ceria (CeO2) in Fm-3m / r²SCAN / crystal density: 7.11 g/cc / cohesive energy (E_coh): 6.94 eV per atom; vs measured: density 7.216 g/cm³ (X-ray diffraction)
orthorhombic LiTiO(PO4) / r2SCAN+U / calculated Eg: 3.81 eV